{"compound": "isolated system of one neutral yttrium atom and one neutral lutetium atom", "system": "lowest electronic state found, classical scattering, repulsive part of the potential, vs. center-of-mass energy", "method": "scalar-relativistic r2SCAN", "remark": "not checked against measurements", "elastic momentum-transfer cross section Qm at 100 eV [Å²]": 4.96, "elastic momentum-transfer cross section Qm at 300 eV [Å²]": 3.19, "elastic momentum-transfer cross section Qm at 1000 eV [Å²]": 1.81, "elastic momentum-transfer cross section Qm at 3000 eV [Å²]": 1.01}